DFT results

* MoSeTe in P-3m1, 2D sheet, 3 monolayers: LDA theoretical VBM–CBM gap 0.5 eV
* AgCuIn2S4 (100) surface in I-4, thickness t = 14.0 Å: HSE06 theoretical VBM–CBM gap 1.7 eV
* GeSi3 (010) surface in Pmc2_1, H-passivated thin film, t = 13.4 Å: LDA theoretical VBM–CBM gap 0.6 eV
* Cd3ZnCl8 in C2/m, 2D sheet, 2 monolayers: PBE+D3(BJ) theoretical VBM–CBM gap 3.8 eV